Within r²SCAN-L, Cu2HgSiSeTe3 (Cm) (Cm configuration, 50% heteroatomic pairs) is found to have a near-Fermi-level density of states (DOS, window half-width ≈ 0.4 eV) of 0.301 states/eV per atom.
Within HSE06, TaNb3Co4P4 (Pm) is found to have a near-Fermi-level density of states (DOS, window half-width ≈ 0.4 eV) of 0.454 states/eV per atom.